Simulation summary

## ordered NbTe1.75Se0.25 (Cm, no. 8)
r²SCAN+rVV10 results
density: 6.903 g/cm³
mean distance to the nearest neighbour: 2.740 Å
lattice constant a: 28.49 Å
lattice constant b: 3.660 Å
lattice constant c: 6.350 Å
β of the conventional cell: 102.5 °

## SiSn (F-43m), +0.75% biaxial strain in the (111) plane
r²SCAN results
electron effective mass: 0.14 m_e